1. gas-phase negative ion formation via e⁻ + PCl4 → PCl3 + Cl⁻: ωB97M-V//ωB97X-D3(BJ) (remark: not checked against measurements) 0 K thermochemical threshold energy -2.68 eV
2. gas-phase dissociative electron attachment e⁻ + Ga(vinyl)2 → Ga(vinyl) + C2H3⁻: ωB97M-V//ωB97X-D3(BJ) (remark: not checked against measurements) 0 K thermochemical threshold energy 1.00 eV
3. gas-phase ion-pair formation e⁻ + Fe(C2Me2)(CO)3 → Fe(CO)3⁻ + MeC≡CMe⁺ + e⁻, C2Me2: 2-butyne: PBE0-D3(BJ)//ωB97X-D3(BJ) (remark: not checked against measurements; the double hybrid and the other functionals disagree; a ground state's spin is unsure) 0 K thermochemical threshold energy 9.25 eV
4. the gas-phase dissociative ionization e⁻ + WH3 → WH2 + H⁺ + 2 e⁻: r2SCAN-D4//ωB97X-D3(BJ) (remark: not checked against measurements) 0 K thermochemical threshold energy 16.49 eV
5. gas-phase dissociative electron attachment e⁻ + Nb(vinyl)F4 → Nb(vinyl)F3⁻ + F: r2SCAN-D4//ωB97X-D3(BJ) (remark: not checked against measurements; a ground state's spin is unsure) 0 K thermochemical threshold energy 4.38 eV
6. NH2⁻ formation from gaseous SiF(NH2) by electron-induced ion-pair dissociation, leaving SiF⁺: CCSD(T)//ωB97X-D3(BJ) (remark: not checked against measurements) 0 K thermochemical threshold energy 11.26 eV
7. formation of the AsBr⁺/F⁻ ion pair in electron collisions with free AsFBr molecules: PBE0-D3(BJ)//ωB97X-D3(BJ) (remark: not checked against measurements) 0 K thermochemical threshold energy 9.79 eV
8. gas-phase dissociative electron attachment e⁻ + C6H5I → C6H4I (SMILES Ic1[c]cccc1) + H⁻, parent molecule: iodobenzene: r2SCAN-D4//ωB97X-D3(BJ) (remark: not checked against measurements) 0 K thermochemical threshold energy 3.90 eV
9. dissociative ionization of gaseous CaCl by electron impact to form Ca⁺ + Cl + 2 e⁻: B2GP-PLYP-D3(BJ)//ωB97X-D3(BJ) (remark: not checked against measurements) 0 K thermochemical threshold energy 10.14 eV
10. reaction GeF2(OH)2(g) + e⁻ → GeF2(OH)(g) + OH⁺(g) + 2e⁻: B2GP-PLYP-D3(BJ)//ωB97X-D3(BJ) (remark: not checked against measurements) 0 K thermochemical threshold energy 17.38 eV
11. gas-phase electron-impact dissociative ionization ZnFCl + e⁻ → Cl⁺ + ZnF + 2e⁻: ωB97M-V//ωB97X-D3(BJ) (remark: not checked against measurements) 0 K thermochemical threshold energy 17.38 eV
12. the gas-phase dissociative ionization e⁻ + AlH3 → AlH2 + H⁺ + 2 e⁻: B2GP-PLYP-D3(BJ)//ωB97X-D3(BJ) (remark: not checked against measurements) 0 K thermochemical threshold energy 17.09 eV